We ran DFT (PBEsol) on CsGeCl3 (R3m) and found that its mean electronic relative permittivity is 4.849 and its long-wavelength refractive index (mean over directions) is 2.202. When the (010) surface of NbW2 (Cmmm) (9.1 Å film) is calculated with RPBE (remark: doubtful: it includes the strain energy of another functional's geometry), the surface energy is 2.70 J/m2. When a sheet of Ga3Te2Se (C2/m) (1 layer) is calculated with DFT-LDA, the electron affinity is 3.79 eV. When Ta2VCN2 (Amm2) is calculated with DFT (PBE), the density of states within about 0.2 eV of the Fermi level is 0.211 states/eV per atom.